Formula; System; Theory; Remark; Result
an isolated pair of neutral Cd and Sb atoms; lowest electronic state found, head-on collision, by centre-of-mass energy; scalar-relativistic PBE0; not checked against measurements; "minimum interatomic separation R_min in a collision at 1 eV 2.279 angstrom; minimum interatomic separation R_min in a collision at 3 eV 2.055 angstrom; minimum interatomic separation R_min in a collision at 10 eV 1.783 angstrom; minimum interatomic separation R_min in a collision at 30 eV 1.519 angstrom; minimum interatomic separation R_min in a collision at 100 eV 1.236 angstrom; minimum interatomic separation R_min in a collision at 300 eV 0.987 angstrom"
bare Cu(100) substrate; ordered monolayer of the alkyne C14H26 (R-C≡CH → RCC* + ½ H2, R = dodecyl), 4.51 molecules per nm², 2 per cell; rev-vdW-DF2; "this kind of calculation missed its lab check; such tilts were far too large"; avg. tail tilt vs. surface normal 38.5 degrees